harmonic transition-state theory on rev-vdW-DF2 predicts that cyclo[C(CHCH₃)CHCHCHCHCH]_ads → cyclo[C(CHCH₂)CHCHCHCHCH]_ads + H_ads at the ruthenium (0001) surface (remark: this method missed its lab check on barriers) has a log10 k_fwd (s⁻¹) at 200 °C of 7.8, a log10 k_fwd (s⁻¹) at 300 °C of 8.7, a log10 k_fwd (s⁻¹) at 400 °C of 9.4 and a log10 of the reverse rate constant in s⁻¹ at 300 °C, per site at unit coverages of 4.6.